{"formula": "single HF molecule on a free-standing h-BN monolayer with a pore formed by removing one six-membered ring and passivating each of the 6 edge atoms with one H", "case": "at the saddle point for passage through the sheet", "xc": "r2SCAN+rVV10", "minimum distance between F of the molecule and H of the sheet [Å]": 1.92, "F-H bond length in the molecule [Å]": 0.964, "aperture expansion (mean in-plane nearest-neighbor displacement away from the guest) [Å]": 0.14, "maximum displacement magnitude u_max among sheet atoms [Å]": 1.29, "host-sheet strain energy E_strain [eV]": 0.51, "total m_spin [Bohr magnetons]": 0.00}